We ran optB86b-vdW on the neutral point defect Si_Ge in Ge2Ni3SiTi3 [P-62m] (pure-element reservoirs, 27-atom supercell) (remark: doubtful: it includes the strain energy of another functional's geometry) and found that its formation enthalpy is -0.36 eV.
When the neutral point defect Vac_Ca in CaMg2Pt [Pnma] (pure-element reservoirs, 32-atom supercell) is calculated with DFT-PBEsol, the formation enthalpy is 2.21 eV.
When a neutral Li interstitial in SnSi6 [C2/m] (42-atom cell, Sn-rich) is calculated with MACE-MPA-0 (machine-learned potential), the formation enthalpy is -0.02 eV.
We ran DFT-PBEsol on a neutral vanadium-on-Ag antisite (site 1 of 2) in Ag3Pd12V [P4/mmm] (pure-element reservoirs, 32-atom supercell) (remark: doubtful) and found that its formation enthalpy is -0.97 eV.
We ran DFT-r2SCAN on the neutral point defect Sb_Ga (site 4 of 4) in As3Ga4In4Sb5 [P1] (pure-element reservoirs, 32-atom supercell) (remark: doubtful) and found that its formation enthalpy is 1.70 eV.
When the neutral point defect Vac_Au (site 2 of 2) in AgAu6Sr2Zn [C2/m] (pure-element reservoirs, 30-atom supercell) is calculated with PET-OMAD-S (machine-learned potential), the formation enthalpy is 0.96 eV.
We ran MS-PBEl on the neutral point defect N_i in AgIn2 [Fm-3m] (24-atom supercell, In-rich conditions) (remark: doubtful: it includes the strain energy of another functional's geometry) and found that its formation enthalpy is 2.92 eV.
When the neutral point defect Vac_Mg in BiCa2MgSb [Cmc21] (pure-element reservoirs, 30-atom supercell) is calculated with PET-MAD-S 1.6+D3(BJ) (machine-learned potential), the formation enthalpy is 2.02 eV.
We ran rev-vdW-DF2 on the neutral point defect Pt_Se (site 4 of 6) in Hf4PtSe6Te4 [P3m1] (pure-element reservoirs, 45-atom supercell) (remark: doubtful: it includes the strain energy of another functional's geometry) and found that its formation enthalpy is 1.85 eV.
We ran rVV10 on the neutral point defect Va_V in S3SnTeV [P3m1] (pure-element reservoirs, 24-atom supercell) (remark: doubtful: the cell, or its vacuum, may be too small for this result) and found that its formation enthalpy is 2.11 eV.
When the neutral point defect Vac_Cd in AsCd4ISe2 [I-42m] (pure-element reservoirs, 32-atom supercell) is calculated with r2SCAN+D3(BJ)-ATM (remark: doubtful: it includes the strain energy of another functional's geometry), the formation enthalpy is 3.07 eV.
When the neutral point defect F_i in C2GeSi3 [P-4m2] (pure-element reservoirs, 48-atom supercell) is calculated with PET-MAD-S 1.6 (machine-learned potential) (remark: doubtful: the cell, or its vacuum, may be too small for this result), the formation enthalpy is -1.26 eV.
When a neutral Ge vacancy in Ta2Mn3Ge [R-3m] (24-atom cell, from the pure elements) is calculated with DFT-PBEsol, the formation enthalpy is 3.52 eV.
We ran DFT (LDA) on the neutral point defect Ne_i in BaNi3Zn2 [P6/mmm] (pure-element reservoirs, 36-atom supercell) (remark: doubtful: it includes the strain energy of another functional's geometry) and found that its formation enthalpy is 1.62 eV.
When the neutral point defect Te_S in AgLaS2SrTe [Cmcm] (pure-element reservoirs, 36-atom supercell) is calculated with DFT-PBEsol, the formation enthalpy is 0.86 eV.
When the neutral point defect Vac_Cu in CuO6Ru2 [P42/mnm] (pure-element reservoirs, 36-atom supercell) is calculated with DFT-HSE06 (remark: doubtful: it includes the strain energy of another functional's geometry), the formation enthalpy is 2.03 eV.